Simulation summary

formula, space group, system, functional, remark, average electron effective mass [m₀]
C20H17ClN2O4, P1, at 4.5 GPa, r²SCAN+D3(BJ), doubtful, 4.71
SnMg2Te4, I-42m, -, WC, -, 0.47